Task: estimate the DD-PBE0 on HSE06 geometries result for a complex of Ti at the Al position and Hf at the Al position in w-AlN (charge 0, spin 1, about C1 symmetry, nucleus: Al with 4 N at 1.87 to 1.90 Å, 5.32 Å from the atom with the most spin) (remark: the isotropic part lacks core polarization).
Answer: a_iso(²⁷Al) 8.84 MHz and ²⁷Al dipolar hyperfine coupling b (A∥ = a_iso + 2b) 0.58 MHz

Task: estimate the DD-PBE0 on HSE06 geometries result for an interstitial Ni atom in α-Al2O3 (charge +1, spin 1/2, about Ci symmetry, nucleus: Al with 6 O at 1.83 to 1.99 Å, 3.7 Å from the atom with the most spin, mean of 2 alike) (remark: the isotropic part lacks core polarization).
Answer: a_iso(²⁷Al) -1.19 MHz and ²⁷Al dipolar hyperfine coupling b (A∥ = a_iso + 2b) 0.35 MHz